Relaxed structures from a DFT study of As on Al's site at the As core of the perfect 60° dislocation in AlAs (F-43m)

They can include metastable forms and reference structures, such as a clean host or a free molecule. Learned potentials proposed many of the starting structures, and made any amorphous part.

The defect in the dipole's cell (Al287As289, charge -2), relaxed in r2SCAN:
576
Lattice="18.933 -19.7561 -0.9002 22.6942 19.7561 0.4501 0 0 16.0645" pbc="T T T"
As 24.799 -0.43 -0.262
As 23.019 -3.706 -0.015
Al 18.329 -2.873 -0.024
Al 25.332 -2.854 -0.013
As 20.88 -6.997 0.147
Al 23.189 -6.167 0.12
As 16.085 -3.743 0.075
As 30.37 -3.404 0.132
As 20.688 -16.881 0.195
Al 23.08 -16.07 0.169
As 23.222 -13.59 0.217
Al 25.575 -12.764 0.238
As 25.625 -10.27 0.214
Al 20.941 -9.461 0.211
Al 27.968 -9.419 0.248
As 27.975 -6.903 0.176
Al 16.262 -6.19 0.22
Al 30.315 -5.96 0.23
Al 16.135 -16.06 0.263
As 16.291 -13.601 0.327
Al 18.593 -12.756 0.26
As 18.633 -10.294 0.263
As 11.101 -0.601 0.309
Al 14.065 -9.49 0.39
As 14.004 -7.059 0.396
Al 11.605 -2.995 0.399
Al 32.936 -2.755 0.407
As 11.779 -10.299 0.52
Al 9.446 -6.353 0.62
As 33.719 -0.404 0.606
As 40.472 -0.437 0.589
Al 36.045 0.412 0.596
As 7.139 -7.074 0.742
As 9.417 -3.955 0.726
As 36.531 2.848 0.783
Al 5.16 -2.856 0.872
Al 34.481 7.04 0.908
Al 1.212 0.442 1.04
Al 32.156 3.949 0.986
As 32.168 6.354 1.022
As 5.766 -0.442 1.055
Al 8.203 0.38 1.051
As 8.882 2.785 1.128
Al 29.845 10.267 1.125
Al 30.326 0.864 1.249
As 29.871 3.248 1.223
As 11.345 6.032 1.233
Al 27.585 7.078 1.249
As 13.678 9.469 1.238
As 27.538 9.505 1.241
Al 11.382 3.488 1.255
As 25.332 6.175 1.329
Al 13.677 6.952 1.299
As 20.684 9.446 1.335
Al 16.026 10.286 1.304
Al 22.992 10.284 1.312
As 23.042 12.745 1.331
As 16.085 12.769 1.295
Al 18.442 13.574 1.342
Al 25.344 13.61 1.291
As 16.269 2.852 1.443
Al 25.492 3.722 1.394
As 18.423 6.155 1.378
Al 20.733 6.982 1.374
As 18.644 16.038 1.393
As 25.528 16.063 1.363
Al 21.015 16.886 1.409
As 14.408 -0.51 1.55
As 23.234 2.857 1.489
Al 18.579 3.688 1.473
Al 16.661 0.398 1.638
As 21.359 -0.437 1.729
As 28.271 -0.341 1.726
Al 23.633 0.416 1.722
As 19.514 -3.716 2.007
As 26.621 -3.644 2.034
Al 21.798 -2.876 1.965
As 24.401 -6.973 2.142
Al 19.702 -6.173 2.149
Al 14.902 -2.908 2.058
Al 28.962 -2.712 2.061
Al 19.566 -16.043 2.214
Al 22.065 -12.758 2.229
As 22.112 -10.285 2.218
Al 24.438 -9.45 2.212
As 17.418 -7.015 2.229
Al 26.729 -6.117 2.162
As 17.232 -16.904 2.257
As 19.733 -13.581 2.26
Al 15.18 -12.754 2.349
As 29.126 -10.313 2.272
Al 17.486 -9.468 2.278
As 31.479 -6.881 2.264
As 15.2 -10.309 2.383
Al 12.851 -6.258 2.416
Al 33.863 -6.133 2.399
As 12.716 -3.834 2.398
As 34.033 -3.661 2.438
Al 10.621 -9.528 2.547
Al 36.462 -2.862 2.505
Al 32.547 0.666 2.52
As 10.589 -7.116 2.605
As 37.058 -0.446 2.62
Al 39.416 0.418 2.616
Al 6.044 -6.221 2.766
Al 8.426 -3.094 2.794
Al 35.479 3.76 2.806
As 6.12 -3.786 2.866
As 33.198 3.018 2.94
As 35.582 6.197 2.893
As 2.312 -0.411 3.036
As 8.991 -0.717 3.086
Al 4.697 0.43 3.064
As 5.261 2.863 3.101
Al 7.689 3.634 3.135
Al 31.022 7.087 3.064
As 30.996 9.503 3.113
As 7.796 6.128 3.155
As 28.731 6.308 3.249
Al 10.168 6.917 3.222
Al 12.511 10.349 3.227
Al 26.405 10.329 3.249
As 12.674 2.748 3.303
Al 28.799 3.881 3.299
As 14.893 6.139 3.331
Al 24.184 6.998 3.338
As 17.197 9.448 3.321
As 24.126 9.455 3.314
Al 19.528 10.271 3.341
As 19.591 12.738 3.346
As 26.431 12.765 3.287
Al 21.92 13.58 3.345
As 26.612 2.904 3.425
Al 15.004 3.653 3.409
As 21.896 6.157 3.387
Al 17.226 6.971 3.37
As 22.129 16.039 3.401
Al 24.466 16.917 3.385
Al 13.132 0.286 3.465
As 19.78 2.859 3.502
Al 22.067 3.698 3.48
As 17.872 -0.44 3.693
Al 20.149 0.409 3.696
Al 27.108 0.497 3.7
As 24.853 -0.418 3.761
As 23.025 -3.701 4
Al 18.321 -2.875 3.99
Al 25.34 -2.851 4.003
Al 23.191 -6.164 4.135
As 16.073 -3.743 4.087
As 30.349 -3.42 4.139
As 20.681 -16.876 4.219
Al 23.054 -16.047 4.216
As 23.214 -13.576 4.243
As 25.623 -10.277 4.229
Al 20.944 -9.466 4.227
As 20.883 -6.999 4.162
As 27.97 -6.913 4.19
Al 16.256 -6.19 4.235
Al 30.307 -5.97 4.241
Al 16.126 -16.064 4.276
As 16.289 -13.604 4.341
Al 18.594 -12.759 4.277
Al 25.571 -12.769 4.257
As 18.635 -10.297 4.279
Al 27.965 -9.428 4.262
As 11.095 -0.625 4.35
Al 14.058 -9.493 4.404
As 13.996 -7.059 4.408
Al 11.607 -3.006 4.434
Al 32.885 -2.742 4.423
As 11.771 -10.306 4.534
Al 9.45 -6.364 4.645
As 40.513 -0.444 4.603
As 33.508 -0.336 4.563
Al 35.92 0.428 4.598
As 7.135 -7.06 4.752
As 9.43 -3.976 4.772
As 36.51 2.848 4.792
Al 5.156 -2.845 4.9
Al 34.472 7.027 4.923
Al 32.163 3.89 4.996
As 32.165 6.307 5.04
As 5.751 -0.433 5.089
Al 8.194 0.346 5.103
Al 1.244 0.442 5.053
Al 29.841 10.282 5.136
As 8.864 2.765 5.152
Al 27.57 7.112 5.239
As 27.531 9.532 5.243
As 29.923 3.067 5.278
Al 11.364 3.476 5.277
As 11.337 6.022 5.251
As 25.329 6.18 5.344
Al 13.67 6.944 5.318
As 13.675 9.463 5.255
Al 16.025 10.278 5.32
Al 22.992 10.286 5.327
As 23.042 12.747 5.347
As 16.091 12.76 5.31
Al 25.346 13.611 5.312
Al 25.481 3.725 5.433
As 18.418 6.152 5.392
Al 20.731 6.981 5.39
As 20.684 9.446 5.351
Al 18.448 13.569 5.356
As 18.658 16.031 5.404
As 25.527 16.066 5.384
Al 21.032 16.883 5.417
As 16.257 2.847 5.454
As 23.226 2.858 5.503
Al 18.572 3.685 5.485
As 14.393 -0.515 5.576
As 21.355 -0.439 5.734
As 28.281 -0.377 5.749
Al 16.649 0.393 5.659
Al 23.628 0.416 5.721
As 19.513 -3.717 6.018
Al 21.797 -2.877 5.979
As 26.619 -3.652 6.053
Al 14.902 -2.91 6.079
Al 28.968 -2.744 6.087
Al 19.564 -16.043 6.24
As 22.111 -10.286 6.24
Al 24.437 -9.452 6.228
As 17.418 -7.015 6.241
As 24.399 -6.977 6.157
Al 19.702 -6.174 6.162
Al 26.726 -6.123 6.177
As 17.228 -16.904 6.27
As 19.731 -13.581 6.279
Al 22.063 -12.758 6.259
As 29.126 -10.313 6.288
Al 17.487 -9.468 6.291
As 31.479 -6.877 6.277
Al 15.183 -12.754 6.364
As 15.201 -10.31 6.394
Al 12.852 -6.263 6.436
Al 33.863 -6.129 6.404
As 12.72 -3.841 6.427
As 34.037 -3.656 6.427
Al 30.187 0.915 6.443
Al 36.464 -2.86 6.507
Al 10.624 -9.527 6.566
As 10.59 -7.117 6.632
As 37.047 -0.44 6.577
Al 39.407 0.42 6.596
Al 32.702 0.642 6.702
Al 6.044 -6.223 6.783
Al 8.427 -3.095 6.828
Al 35.499 3.763 6.831
As 6.121 -3.787 6.885
As 35.586 6.199 6.909
As 33.214 3.034 6.982
As 2.305 -0.41 7.065
Al 4.686 0.435 7.097
As 5.259 2.866 7.128
Al 31.023 7.096 7.064
As 30.998 9.509 7.118
As 8.983 -0.716 7.158
Al 7.687 3.635 7.16
Al 28.79 3.968 7.238
As 7.795 6.128 7.174
As 28.714 6.373 7.233
Al 10.168 6.917 7.241
Al 12.511 10.35 7.243
As 12.667 2.74 7.32
As 14.89 6.134 7.347
As 17.196 9.445 7.338
As 24.126 9.456 7.33
Al 26.41 10.316 7.273
As 26.433 12.756 7.307
As 26.636 2.885 7.428
Al 15 3.647 7.423
As 21.899 6.156 7.402
Al 17.224 6.968 7.386
Al 24.186 7.002 7.354
Al 19.526 10.27 7.357
As 19.589 12.737 7.364
Al 21.918 13.578 7.362
As 22.124 16.038 7.42
Al 24.46 16.918 7.404
Al 13.111 0.276 7.497
As 19.781 2.858 7.514
Al 22.067 3.696 7.497
As 17.883 -0.439 7.706
Al 20.16 0.41 7.71
Al 27.057 0.441 7.712
As 24.8 -0.43 7.769
As 23.019 -3.707 8.015
Al 18.329 -2.874 8.005
Al 25.332 -2.855 8.018
As 16.084 -3.744 8.101
As 20.687 -16.881 8.243
As 25.625 -10.271 8.245
Al 20.94 -9.462 8.244
As 20.88 -6.998 8.178
As 27.975 -6.903 8.205
Al 23.189 -6.167 8.15
As 30.37 -3.404 8.162
Al 16.136 -16.06 8.295
Al 23.078 -16.066 8.264
As 23.22 -13.587 8.27
Al 18.593 -12.756 8.295
Al 25.573 -12.764 8.277
As 18.633 -10.295 8.295
Al 27.967 -9.419 8.277
Al 16.262 -6.191 8.251
Al 30.315 -5.961 8.258
As 16.291 -13.601 8.359
Al 14.066 -9.495 8.419
As 14.006 -7.066 8.421
Al 32.936 -2.755 8.436
As 11.084 -0.638 8.428
As 11.779 -10.303 8.548
Al 11.601 -3.02 8.46
As 33.72 -0.404 8.637
As 40.461 -0.438 8.61
Al 36.046 0.412 8.624
Al 9.445 -6.361 8.671
As 7.137 -7.08 8.761
As 9.415 -3.966 8.818
As 36.531 2.848 8.814
Al 5.151 -2.855 8.919
Al 34.481 7.037 8.938
Al 32.156 3.948 9.017
As 5.74 -0.439 9.116
Al 1.196 0.445 9.062
As 32.168 6.353 9.052
Al 8.165 0.377 9.157
As 8.873 2.779 9.177
Al 29.844 10.262 9.15
Al 30.329 0.862 9.277
As 29.872 3.246 9.254
Al 11.377 3.484 9.3
As 11.342 6.028 9.269
Al 13.675 6.948 9.335
Al 27.585 7.076 9.279
As 13.677 9.466 9.269
As 27.537 9.503 9.268
Al 16.025 10.284 9.335
Al 22.991 10.284 9.343
As 16.084 12.767 9.324
Al 25.342 13.609 9.326
Al 25.492 3.722 9.425
As 18.422 6.153 9.405
As 25.332 6.174 9.359
Al 20.732 6.981 9.403
As 20.683 9.445 9.365
As 23.04 12.744 9.362
Al 18.44 13.573 9.369
As 18.64 16.037 9.417
As 25.521 16.062 9.399
Al 21.009 16.885 9.428
As 16.268 2.848 9.462
As 23.234 2.857 9.519
Al 18.579 3.686 9.497
As 14.406 -0.517 9.586
Al 16.659 0.394 9.67
As 21.36 -0.438 9.758
As 28.273 -0.34 9.757
Al 23.634 0.416 9.752
As 19.515 -3.715 10.036
Al 21.799 -2.877 9.996
As 26.622 -3.643 10.065
Al 14.913 -2.913 10.091
Al 28.963 -2.712 10.092
Al 24.439 -9.448 10.244
As 24.402 -6.972 10.173
Al 19.702 -6.172 10.18
Al 26.729 -6.116 10.192
As 17.229 -16.905 10.292
Al 19.562 -16.044 10.256
As 19.732 -13.58 10.296
Al 22.063 -12.752 10.274
As 22.111 -10.28 10.254
As 29.131 -10.296 10.302
Al 17.486 -9.469 10.309
As 17.418 -7.016 10.259
As 31.482 -6.871 10.293
Al 15.179 -12.756 10.381
As 15.2 -10.312 10.414
Al 12.859 -6.282 10.449
Al 33.866 -6.128 10.429
As 12.74 -3.864 10.429
As 34.034 -3.658 10.468
Al 36.464 -2.861 10.534
Al 10.623 -9.545 10.58
As 10.597 -7.137 10.64
As 37.058 -0.446 10.65
Al 39.415 0.417 10.645
Al 32.548 0.665 10.551
Al 6.046 -6.245 10.788
Al 35.478 3.758 10.837
As 6.108 -3.818 10.896
Al 8.4 -3.068 10.875
As 35.581 6.194 10.924
As 33.197 3.018 10.972
As 2.256 -0.421 11.061
Al 4.632 0.399 11.109
Al 31.021 7.084 11.094
As 30.993 9.499 11.142
As 9.026 -0.661 11.236
As 5.309 2.828 11.168
Al 7.765 3.654 11.221
As 7.807 6.147 11.19
As 12.704 2.763 11.332
Al 28.799 3.879 11.33
As 28.729 6.305 11.28
Al 10.181 6.94 11.258
As 24.122 9.447 11.344
Al 26.402 10.318 11.277
Al 12.517 10.362 11.256
As 26.426 12.751 11.317
Al 15.023 3.658 11.432
As 14.905 6.147 11.362
As 21.893 6.154 11.417
Al 17.234 6.974 11.399
Al 24.182 6.993 11.368
As 17.199 9.451 11.351
Al 19.527 10.27 11.371
As 19.583 12.736 11.375
Al 21.909 13.573 11.374
As 22.101 16.033 11.426
Al 24.431 16.905 11.41
Al 13.135 0.294 11.501
As 19.779 2.858 11.53
As 26.611 2.903 11.456
Al 22.066 3.696 11.51
As 17.879 -0.44 11.722
Al 20.153 0.409 11.725
Al 27.109 0.496 11.732
As 24.854 -0.418 11.793
As 23.026 -3.7 12.033
Al 18.328 -2.875 12.023
Al 25.341 -2.851 12.035
As 16.084 -3.747 12.12
Al 23.075 -16.06 12.25
As 20.883 -6.995 12.195
As 27.972 -6.905 12.222
Al 23.192 -6.163 12.167
As 30.352 -3.415 12.172
As 20.69 -16.879 12.252
Al 16.121 -16.065 12.309
As 23.222 -13.582 12.277
Al 18.59 -12.757 12.31
Al 25.577 -12.759 12.29
As 18.633 -10.295 12.312
As 25.625 -10.268 12.262
Al 20.941 -9.46 12.26
Al 27.967 -9.418 12.295
Al 16.26 -6.193 12.268
Al 30.31 -5.963 12.273
As 16.286 -13.605 12.375
Al 14.06 -9.501 12.438
As 14.004 -7.07 12.444
Al 11.637 -3.016 12.449
Al 32.89 -2.74 12.456
As 11.146 -0.633 12.465
As 11.773 -10.316 12.568
As 40.501 -0.445 12.638
As 33.512 -0.335 12.596
Al 35.925 0.426 12.632
Al 9.451 -6.382 12.671
As 7.135 -7.069 12.782
As 9.459 -3.992 12.791
As 36.506 2.847 12.825
Al 5.009 -3.019 12.915
Al 32.161 3.89 13.029
Al 34.472 7.02 12.956
As 5.519 -0.678 13.08
Al 1.226 0.443 13.089
As 32.162 6.307 13.073
As 7.897 0.469 13.156
As 9.081 2.903 13.192
Al 29.841 10.273 13.168
As 29.922 3.067 13.311
Al 11.47 3.607 13.309
As 11.402 6.121 13.282
Al 13.716 7.004 13.349
Al 27.569 7.108 13.271
As 13.698 9.507 13.286
As 27.529 9.527 13.274
As 16.098 12.777 13.342
Al 25.3 13.541 13.342
As 18.418 6.15 13.424
As 25.327 6.177 13.376
Al 20.728 6.972 13.422
As 20.671 9.433 13.383
Al 16.043 10.301 13.352
Al 22.977 10.26 13.359
As 23.003 12.711 13.378
Al 18.452 13.576 13.388
As 18.655 16.036 13.437
As 25.405 15.973 13.414
As 16.265 2.851 13.487
As 23.224 2.858 13.535
Al 18.577 3.684 13.517
Al 25.48 3.723 13.465
Al 21.024 16.884 13.452
As 14.416 -0.519 13.599
Al 16.665 0.398 13.689
As 21.356 -0.439 13.766
As 28.28 -0.376 13.782
Al 23.628 0.416 13.753
Al 21.799 -2.876 14.012
As 19.515 -3.715 14.053
As 26.619 -3.65 14.086
Al 14.916 -2.912 14.111
Al 28.969 -2.743 14.12
As 24.399 -6.974 14.19
Al 19.702 -6.172 14.196
Al 26.727 -6.122 14.211
As 17.225 -16.904 14.301
Al 19.56 -16.044 14.263
As 19.731 -13.581 14.309
Al 22.062 -12.753 14.282
As 22.11 -10.281 14.269
As 29.132 -10.294 14.322
Al 17.486 -9.467 14.325
Al 24.438 -9.45 14.261
As 17.419 -7.015 14.276
As 31.482 -6.866 14.311
Al 15.182 -12.754 14.398
As 15.201 -10.311 14.432
Al 33.868 -6.123 14.439
Al 12.857 -6.268 14.467
As 12.735 -3.847 14.452
As 34.04 -3.651 14.463
Al 36.468 -2.858 14.545
Al 30.186 0.916 14.478
Al 10.625 -9.534 14.597
As 37.049 -0.439 14.615
Al 39.41 0.418 14.638
As 10.595 -7.126 14.658
Al 32.702 0.641 14.733
Al 6.044 -6.246 14.821
Al 8.404 -3.103 14.797
As 6.104 -3.817 14.902
Al 35.497 3.762 14.865
As 35.585 6.198 14.945
As 33.212 3.033 15.015
As 8.982 -0.708 15.085
As 2.284 -0.419 15.098
Al 4.675 0.387 15.096
As 5.314 2.825 15.125
Al 7.766 3.658 15.145
Al 31.021 7.096 15.098
As 7.809 6.149 15.204
As 30.996 9.51 15.154
Al 28.788 3.969 15.271
As 28.712 6.373 15.267
Al 10.183 6.941 15.269
Al 26.408 10.306 15.308
Al 12.518 10.365 15.277
As 26.428 12.742 15.338
As 12.708 2.772 15.353
As 14.907 6.153 15.38
As 21.897 6.153 15.437
Al 17.235 6.977 15.422
Al 24.185 6.997 15.388
As 24.123 9.449 15.364
As 17.2 9.453 15.371
Al 19.528 10.272 15.392
As 19.585 12.738 15.399
Al 21.911 13.574 15.399
Al 24.437 16.909 15.444
Al 13.15 0.306 15.505
As 26.635 2.886 15.462
Al 15.026 3.666 15.465
Al 22.065 3.695 15.532
As 22.106 16.034 15.46
As 19.779 2.858 15.55
As 17.886 -0.438 15.74
Al 20.163 0.411 15.744
Al 27.056 0.441 15.745
